Mg2ZrTaN4 (P2/m, #10) was studied in r2SCAN, where its computed band gap equals 0.00 eV.

anti-CdI2-type Ti2O (P-3m1, #164) (+2.25% shear, axes [0001] and [1-100]) was studied in GFN1-xTB (tight binding), where its computed band gap equals 0.00 eV.

AuCu2Li (I-4m2, #119) (+2.4% (110) biaxial strain) was studied in N12-SX, where its computed band gap equals 0.00 eV.

Eu2AuGe (Fm-3m, #225) (+1.5% shear, axes [001] and [110]) was studied in PBEsol, where its computed band gap equals 0.00 eV.

PbTi2SnO6 (Fm-3m, #225) (at 8 GPa) was studied in WC, where its computed band gap equals 1.17 eV.

Ga2B3N5 (Cm, #8) (+1.5% (010) biaxial strain) was studied in rMS-RPBEl, where its computed band gap equals 3.02 eV.

Within r2SCAN+rVV10, a freestanding sheet of TaMoS2Se2 (uniaxial Δa/a_0 = +4%, with a the shortest lattice vector) is found to have a computed band gap of 0.00 eV.

MgIn2ZnSn2 (Ibam, #72) was studied in HSE06, where its computed band gap equals 0.00 eV.